DFT results

[r2SCAN] V6NS2 [C2/m]: electric field gradient (EFG) Vzz at nitrogen nuclei = 0.99 ×10²¹ V/m², η of the EFG at N = 0.43, modulus of the nitrogen nuclear quadrupole coupling e²Qq/h = 0.488 MHz, N NQR frequency ν_NQR (highest line) = 0.419 MHz, electric field gradient (EFG) Vzz at sulfur nuclei = -2.04 ×10²¹ V/m², η of the EFG at S = 0.69